At the r²SCAN+rVV10 level, a sheet of Mn2GeI6 shows a VBM depth below vacuum of 6.13 eV.

At the GGA-PBEsol level, Ba2Au2Sn (space group C2/m) shows an average DOS within approximately ±0.4 eV of the Fermi level of 0.445 states/eV per atom.